With BEEF-vdW, we obtain for Ba4Ru4As3P (I4mm) (remark: doubtful: it includes the strain energy of another functional's geometry) an energy of mixing from BaRuP and BaRuAs in the P4/nmm structure of 1.521 meV/atom.

With GGA-PBEsol, we obtain for the (10-10) face of O3-LiMoO<sub>2</sub> (8.0 Å film) (remark: doubtful: the cells may differ in a second way, such as a distortion that only some of them made, so their differences needn't come from the stated change) a density of states within about 0.2 eV of the Fermi level of 0.354 states/eV per atom.

Calculations on the (110) surface of Zr4NO (I41md) (8.0 Å film) with WC yield a work function of 2.81 eV.

With r2SCAN meta-GGA, we obtain for a neutral O interstitial in HfRhSn (P-62c) (36-atom cell) a largest shift of a host atom of 0.644 Å.

Calculations on Mg<sub>2</sub>ScZn (No. 99) with r2SCAN meta-GGA yield a volume of 20.4 Å³ per atom.

Calculations on ordered In<sub>0.8</sub>Al<sub>0.2</sub>P<sub>0.4</sub>As<sub>0.6</sub> (No. 8) with GGA-PBEsol yield a longitudinal speed of sound in a polycrystal of 4.594 km/s, a transverse speed of sound in a polycrystal of 2.506 km/s and an elastic Debye temperature of 281.4 K.

With r2SCAN+D3(BJ), we obtain for a sheet of Mo2Se3Te (C2/m) (1 layer) a cleavage energy of 0.45 J/m².

Calculations on the (10-10) face of cobalt monoxide (CoO) (No. 186) (14.9 Å film) with r2SCAN meta-GGA (remark: not the ground state; doubtful: it includes the strain energy of another functional's geometry) yield a surface energy of -0.57 J/m².